With r2SCAN+rVV10 with independent particles and HSE06's gap, at long wavelengths, we obtain for PbLuCuS3 [Cmcm] (gap: HSE06, wavelength: 589, thickness: 500) a long-wave refractive index by independent particles of 2.89 and a long-wave birefringence by independent particles of 0.094.
With r2SCAN+rVV10 with independent particles and HSE06's gap, at long wavelengths, we obtain for Cs1 Mg1 P1 [No. 129] (gap: HSE06, wavelength: 589, thickness: 500) a long-wave refractive index by independent particles of 2.47 and a long-wave birefringence by independent particles of 0.030.
With r2SCAN with independent particles and HSE06's gap, at long wavelengths, we obtain for As1 Ba1 Li1 P6 [No. 11] (gap: HSE06, wavelength: 589, thickness: 500) a long-wave refractive index by independent particles of 2.76 and a long-wave birefringence by independent particles of 0.107.
Calculations on As4 Cd2 Ge1 Si1 [No. 82] (gap: HSE06, wavelength: 827, thickness: 500) with r2SCAN+rVV10 with independent particles and HSE06's gap, at long wavelengths yield a long-wave refractive index by independent particles of 3.42 and a long-wave birefringence by independent particles of 0.020.
With r2SCAN with independent particles and HSE06's gap, at long wavelengths, we obtain for Li1 Sb1 Sr1 [No. 194] (gap: HSE06, wavelength: 589, thickness: 500) a long-wave refractive index by independent particles of 2.89 and a long-wave birefringence by independent particles of 0.180.
With r2SCAN with independent particles and G0W0's gap, at long wavelengths, we obtain for ZnNH [Cc] (gap: G0W0, wavelength: 589, thickness: 500) a long-wave refractive index by independent particles of 2.03 and a long-wave birefringence by independent particles of 0.134.
Calculations on Au2IBr [Cmme] (gap: HSE06, wavelength: 589, thickness: 500) with r2SCAN+rVV10 with independent particles and HSE06's gap, at long wavelengths yield a long-wave refractive index by independent particles of 2.52 and a long-wave birefringence by independent particles of 0.030.
Calculations on Cl2 Hf1 N2 Ti1 [No. 11] (gap: HSE06, wavelength: 450, thickness: 500) with r2SCAN+rVV10 with independent particles and HSE06's gap, at long wavelengths yield a long-wave refractive index by independent particles of 2.38 and a long-wave birefringence by independent particles of 0.391.